DFT results

As2STe2 (R-3m) by GW (G₀W₀@r2SCAN) → theoretical min. direct gap 1.00 eV, Z factor at the valence band edge 0.76, QP weight at the CBM 0.77, theoretical E_gap with SO coupling 0.74 eV, theoretical lowest direct energy gap with spin–orbit effects 0.78 eV
CeNa2Rb2S4 (C2/m) by HSE → theoretical min. direct gap 2.31 eV, theoretical E_gap with SO coupling 2.06 eV, theoretical lowest direct energy gap with spin–orbit effects 2.22 eV
LaNaS4Sr2 (P2/m) by HSE → theoretical min. direct gap 2.61 eV, theoretical E_gap with SO coupling 2.59 eV
AgO6Pm3 (P-1) by HSE (remark: 4f levels left out) → theoretical min. direct gap 2.62 eV
C24H20BCs (I-42m) by HSE → theoretical min. direct gap 4.82 eV, theoretical E_gap with SO coupling 4.78 eV
I4NaNp (C2/m) by HSE → theoretical min. direct gap 2.69 eV
C9H12N2O5 (P2_1) by HSE → theoretical min. direct gap 5.36 eV, theoretical E_gap with SO coupling 5.34 eV
C4H5BK2O7 (P2_12_12_1) by HSE → theoretical min. direct gap 5.33 eV, theoretical E_gap with SO coupling 5.33 eV
AlO4W (C2/m) by HSE → theoretical min. direct gap 2.38 eV, theoretical E_gap with SO coupling 2.31 eV
Cl6CsSbSr (P312) by HSE → theoretical min. direct gap 4.40 eV, theoretical E_gap with SO coupling 4.09 eV, theoretical lowest direct energy gap with spin–orbit effects 4.11 eV
CoI3K (P6_3/mmc) by HSE → theoretical min. direct gap 2.79 eV, theoretical E_gap with SO coupling 2.66 eV
Ge3SiTe4 (Pmn21) by HSE → theoretical min. direct gap 0.48 eV, theoretical E_gap with SO coupling 0.36 eV, theoretical lowest direct energy gap with spin–orbit effects 0.44 eV
Br6CrKSr (P-31c) by HSE → theoretical min. direct gap 3.30 eV
LiO5V2 (Pnma) by HSE → theoretical min. direct gap 2.22 eV
PdPuSe3Tl (Cmcm) by HSE → theoretical min. direct gap 0.40 eV
Nb3SeI4Cl3 (P3m1) by HSE → theoretical min. direct gap 1.62 eV, theoretical E_gap with SO coupling 1.47 eV, theoretical lowest direct energy gap with spin–orbit effects 1.56 eV